Calculated properties

the Ir(100) surface carrying 3.4 adsorbed sulfur atoms per nm², with no termination before adsorption (lateral cell area of 1.18 nm²) was studied in rev-vdW-DF2//r2SCAN+rVV10 (remark: r2SCAN+rVV10 missed its lab check on level shifts), where its WF equals 5.39 eV and its change in work function from the unmodified surface equals -0.41 eV. Within r2SCAN meta-GGA, a freestanding 0.8 nm (100) film of CuAl2 [I4/mcm] (8-atomic-layer slab with two Al-terminated surfaces, each cleaved 1.09 Å above the underlying Al layer, top side carrying an ordered H adlayer of 3.5 × 10¹⁴ atoms/cm²) (remark: this method missed its lab check on elements' work functions) is found to have a work function Φ averaged over both faces of 4.62 eV. Within RPBE//r2SCAN+rVV10, the Ag(111) surface carrying 1.2 adsorbed oxygen atoms per nm², with no termination before adsorption (lateral cell area of 0.86 nm²) (remark: r2SCAN+rVV10 missed its lab check on level shifts) is found to have a WF of 4.63 eV and a change in work function from the unmodified surface of 0.37 eV. Within rev-vdW-DF2, an adlayer of chd on Al/Ru-terminated RuAl(110) (1.77 nm² cell, chd: 1,3-cyclohexadiene) is found to have a work function for an areal density of 0.6 adsorbates per nm² of 4.50 eV, a mean Bader charge per adsorbate at 0.6 per nm² of -0.43 e, a work function for an areal density of 1.1 adsorbates per nm² of 4.20 eV, a mean Bader charge per adsorbate at 1.1 per nm² of -0.47 e, a work function for an areal density of 1.7 adsorbates per nm² of 3.93 eV and a mean Bader charge per adsorbate at 1.7 per nm² of -0.49 e. initially bare NbN(100), after replacing 1.3 N per nm² by 3 F each (0.78 nm² cell) was studied in rev-vdW-DF2//r2SCAN+rVV10, where its WF equals 5.31 eV and its change in work function from the unmodified surface equals 1.75 eV.